Simulation summary

Compound, Case, Functional, Remark, min. Si-Co bond distance [Å], Maximum Si–Co bond length [Å], Shortest Si–Si bond length [Å], Longest Si–Si bond [Å], Surface–adsorbate Si–Cl bond length [Å], Surface–adsorbate Si–Ti bond length [Å]
pristine CoSi₂(111) terminated by a complete Si–Co–Si triple layer, "surface Si atom (bonded to 3 Co and 2 Si, and to Cl and Ti of the adsorbate; level with the adsorbate-free surface's top heavy atom; one of 2 alike) beside intact adsorbed TiCl4, surface coverage 0.91 nm⁻²", r2SCAN+rVV10, "at best metastable, as a reacted form is lower", 2.24, 2.29, 2.56, 2.58, 2.25, 2.89